PBEsol gives monoclinic Zn3CdO2S2 (#5) (+1% (001) biaxial strain) (remark: without LO-TO splitting) a highest zone-center phonon frequency of 456 cm-1. PET-MAD-S 1.6+D3(BJ) (machine-learned potential) predicts that MgCdHgSe3 (Cm) (remark: without LO-TO splitting) has a highest zone-center phonon frequency of 289 cm-1.